DFT results

compound & space group & case & functional & remark & result \\
\hline
PtNi$_6$Zn$_2$ & C2/m & - & GGA-PBEsol & - & longitudinal sound velocity v$_l$ (polycrystalline) 5.329 km s⁻¹; polycrystalline transverse sound velocity 2.652 km s⁻¹; θ$_D$ from the mean sound velocity 393.2 K \\
Li$_2$SnS$_3$ & C2/c & v$_\text{Sn}^{0}$ center (site 2 of 2), 24-atom cell, μ$_i$ = μ$_i$(pure element) & GGA-PBEsol & doubtful & formation energy E$_f$ 6.19 eV \\
Cu$_4$ZnAl & C2/m & Cd$_\text{Zn}$ center, 1 of 6 replaced & HSE & - & ΔE$_{sub}$ 0.56 eV \\
Pb8STe7 & P-1 & In substituting for Pb (site 2 of 4), 1 in 16 & AM05 & - & theoretical highest occupied to lowest unoccupied eigenvalue gap 0.000 eV \\
4Hb-tantalum diselenide & - & Bi$_\text{Ta}$ center (site 1 of 2), 1 of 16 replaced & HSE06+D3(BJ) & doubtful: the cells may differ in a second way, such as a distortion that only some of them made, so their differences needn't come from the stated change & ΔE$_{sub}$ 3.58 eV \\
Ba$_2$Pd$_4$AuSn$_3$ & P$\bar{4}$m2 & v$_\text{Au}^{0}$ center, 40-atom cell, μ$_i$ = μ$_i$(pure element) & r2SCAN+SOC & - & formation energy E$_f$ 1.03 eV \\
YIr2P2 & P4/nmm & (100) surface, 4.1 Å film & GGA-PBEsol & - & vacuum work function 4.42 eV \\
HgZn$_2$S$_3$(11$\bar{2}$0) surface & R3m & 7.8 Å thick layer & HSEsol & - & theoretical E$_g$ 2.68 eV \\